First-principles data

Formula & Space group & Method & Result \\
\hline
VWTiRu & F-43m, #216 & GGA-PBEsol & formation energy -0.1 eV/atom \\
ZrAuZn$_{2}$ & F-43m, #216 & GGA-PBEsol & elastic Debye temperature 209.2 K \\
CsKMnF2Cl4 & I-4m2 & r²SCAN+SOC & net magnetic moment 0.3 μB/atom \\
CuIn3As2Se2 & P-4m2 & PET-OMAD-S (machine-learned potential) & shear modulus (Hill average) 22.49 GPa; Young's modulus (Hill average) 59.48 GPa; elastic constant C11 95.14 GPa; elastic constant C12 28.38 GPa; elastic constant C13 46.01 GPa; elastic constant C33 71.61 GPa \\